When orthorhombic GaKH2 [Cmcm, #63] is calculated with r²SCAN-L, the calculated bandgap is 1.3 eV.
When the (001) surface of CaCo4Sn6 [I-42m] (4.6 Å film) is calculated with GGA-PBEsol, the calculated bandgap is 0.0 eV.
When a sheet of ZnMoF6 [C2/m] (1 layer) is calculated with HSE, the calculated bandgap is 2.3 eV.
When orthorhombic PdMn6Ni [Pmm2, #25] is calculated with GGA-PBEsol (remark: doubtful), the calculated bandgap is 0.0 eV.